Simulation summary

Task: estimate the DD-PBE0 on HSE06 geometries result for Y on Al's site next to a vacancy of Al in wurtzite AlN (space group P63mc) (charge -1, spin 1, about Cs symmetry, nucleus: N with 2 Al at 1.78 to 1.79 Å and 1 Y at 2.10 Å, 3.16 Å from the atom with the most spin).
Answer: ¹⁴N isotropic hyperfine coupling constant 10.9 MHz, ¹⁴N anisotropic hyperfine constant b (A∥ = a + 2b) 5.30 MHz and local spin population from Voronoi analysis 0.234 electrons